Computed values

Ag1 Bi2 Ni1 [P-3m1, #164], (10-10) slab, film thickness 11.1 Å; DFT-r2SCAN; calculated E_gap: 0.00 eV
Hf1 Sc1 Zr2 [Pnma, #62], (001) slab, film thickness 12.8 Å; v2-sregTM; calculated E_gap: 0.00 eV
In2PAs [Cm], (010) surface, 10.6 Å film; HSE12; calculated E_gap: 1.76 eV
BaLaNO [R3m], (11-20) surface, 7.5 Å film; HISS; calculated E_gap: 1.88 eV